| Compound | Case | Theory | Remark | Mean Cl-Al ICOHP for added Cl bonded to 2 Al [eV] | Average Cl–Al ICOBI of added Cl atoms coordinated to 2 Al |
|---|---|---|---|---|---|
| initially unpassivated aluminum (111) surface with chlorine adsorbed to an areal density of 3.6 atoms/nm² | surface unit cell of 0.83 nm² | r2SCAN+rVV10 | a rebuilt layer, which a real surface needn't reach; from a provisional projection | -3.98 | 0.49 |